Computed values

crystal & symmetry & case & measured & method & remark & result \\
\hline
Ca2Cl3Br & P-6m2 & - & - & DFT-PBE & - & electron effective mass 0.51 m_e \\
PbS & P63mc & - & PbS (rocksalt, Fm-3m): smallest direct gap = 0.41 eV (300 K, direct) & hybrid DFT (HSE06) & - & computed smallest direct gap 0.802 eV \\
ordered Hg0.5Zn0.5S & P3m1 & - & - & PW91 & - & lowest optical phonon at the zone centre (negative if imaginary) 35.06 cm⁻¹ \\
21R-zinc sulphide & R3m & initially R3m, polymorph 1 & ZnS (sphalerite, F-43m): band gap = 3.6 eV & DFT (r2SCAN) & - & computed band gap 2.76 eV \\
ordered Cd0.5Hg0.5Se & P-4m2 & under biaxial strain of -4.5% in the (001) plane, other dimensions fixed & - & r2SCAN+rVV10 & - & energy relative to the unstrained cell 47.07 meV/atom; mean in-plane stress, positive in tension -6.252 GPa \\
HfS4Sn & P-3m1 & uniaxially strained by +1.6% along [11-20] & - & r2SCAN+D3(BJ) & - & lattice constant a 3.644 Å; lattice constant c 11.77 Å; density 5.173 g/cm³; mean distance to the nearest neighbour 2.544 Å; shortest distance from S to its first shell of neighbours 2.534 Å; longest distance from S to its first shell of neighbours 2.577 Å \\
Mn3OF5 & P-1 & - & - & DFT-PBE & not the ground state & density of states within about 0.4 eV of the Fermi level 0.176 states/eV per atom; spin polarisation near the Fermi level 99.98 %; largest spin moment on one atom 4.567 μB \\
CdZnSn2O6 & R3 & R3 order with 23% unlike pairs & - & DFT-PBE & - & formation energy -1.40 eV/atom \\
ordered InTe0.5Se0.25S0.25 & P3m1 & uniaxially strained by +1% along [11-20] & - & PBE+D3(BJ) & - & volume 31.2 Å³/atom \\
AlGa2LuO6 & R3 & uniaxially strained by -1% along [0001] & - & DFT-PBE & - & mean transverse strain 0.197 % \\
Co2RhTa & P4/mmm & - & - & SevenNet-0 (machine-learned potential) & - & volume 13.1 Å³/atom \\
titanium aluminide & P-6m2 & - & - & EAM (force field) & without LO-TO splitting & highest zone-center phonon 413 cm-1 \\